r2SCAN ΔSCF on r2SCAN+rVV10 geometries run on unpassivated silicon (100) in the p(2×2) tilted-dimer structure, F atom (bonded to Ta; F-Ta 1.88 Å; one of 3 alike) of intact adsorbed TaF5, coverage 0.85 × 10¹⁴ cm⁻² (remark: not checked against measurements; partly dissociated, with a bond stretched by over 18%; less sure, as electrons probably drifted into a level that the hole pulls down) finished: core-level F 1s binding-energy shift (relative to F bonded to Ta in gaseous TaF5, 1.84 Å from its heavy neighbour) = -2.89 eV, final-state (screening) part of the F 1s shift (relative to F bonded to Ta in gaseous TaF5, 1.84 Å from its heavy neighbour) = -2.19 eV
RPBE ΔSCF on r2SCAN+rVV10 geometries run on pristine C54 TiSi2(001), F atom (bonded to Ti of the surface; one of 3 alike) of reacted hexafluorobutadiene (split into C4F3 (on Si and Ti) and 3 × F (on Ti)), coverage 0.64 × 10¹⁴ cm⁻² (remark: not checked against measurements; the thin slab distorts; the surface is metastable, as it has a lower form; other products may be lower) finished: core-level F 1s binding-energy shift (relative to F bonded to C in gaseous C4F6, 1.31 Å from its heavy neighbour, after adding the adsorbate-free surface's work function) = -7.42 eV
RPBE ΔSCF on r2SCAN+rVV10 geometries run on bare Ru(0001), F atom (in F4W; bonded to W; one of 2 alike) of the adsorbed product of the step WF5* → WF4* + F* (earlier: WF6 dissociates at its bond to F), coverage 0.99 per nm² (remark: not checked against measurements; the product may have lower forms) finished: core-level F 1s binding-energy shift (relative to F bonded to W in gaseous WF6, after adding the adsorbate-free surface's work function) = -3.61 eV
PBEsol ΔSCF on r2SCAN+rVV10 geometries run on bare a-InGaZnO4, F atom (bonded to Zn of the surface) of intact adsorbed ClF3, coverage 0.86 × 10¹⁴ cm⁻² (remark: not checked against measurements; one small patch, and a learned potential made the glass; partly dissociated, with a bond stretched by over 18%; at best metastable, as a reacted form is lower) finished: core-level F 1s binding-energy shift (relative to F bonded to Cl in gaseous ClF3, 1.71 Å from its heavy neighbour) = -2.68 eV
HSE06 ΔSCF on r2SCAN+rVV10 geometries run on OH-terminated amorphous Al2O3 (7.2 OH nm⁻²), F atom (bonded to C) of intact adsorbed CH2F2, coverage 0.90 × 10¹⁴ cm⁻² (remark: not checked against measurements; one small patch, and a learned potential made the glass; the surface is metastable, as it has a lower form) finished: core-level F 1s binding-energy shift (relative to F bonded to C in gaseous CH2F2) = -0.08 eV
PBEsol ΔSCF on r2SCAN+rVV10 geometries run on bare Ir(111), F atom (bonded to Ir of the surface; one of 3 alike) of reacted SF6 (split into F3S (on Ir) and 3 × F (on Ir)), coverage 0.98 per nm² (remark: not checked against measurements; other products may be lower) finished: core-level F 1s binding-energy shift (relative to F bonded to S in gaseous SF6, after adding the adsorbate-free surface's work function) = -7.01 eV
HSE06 ΔSCF on r2SCAN+rVV10 geometries run on clean β-Ga2O3(010) surface, F atom (in C5HF6O2; bonded to C; F-C 1.33 Å; one of 3 alike) of reacted hexafluoroacetylacetone (enol) (split into C5HF6O2 (on Ga and O) and H (on O)), coverage 0.73 × 10¹⁴ cm⁻² (remark: not checked against measurements; the surface is metastable, as it has a lower form; other products may be lower) finished: core-level F 1s binding-energy shift (relative to F bonded to C in gaseous Hhfac, 1.34 Å from its heavy neighbour) = -0.35 eV
HSE06 ΔSCF on r2SCAN+rVV10 geometries run on AlN(0001) with three NH2 and one NH3 per four outermost Al atoms, one on each, F atom (in C4HF5; bonded to C; F-C 1.39 Å; one of 3 alike) of reacted hexafluorobutadiene (split into C4HF5 (with H from the slab, on N) and F (with no bond to the surface)), coverage 1.00 × 10¹⁴ cm⁻² (remark: not checked against measurements; the slab has an unscreened polarization field; other products may be lower) finished: core-level F 1s binding-energy shift (relative to F bonded to C in gaseous C4F6, 1.31 Å from its heavy neighbour) = -4.68 eV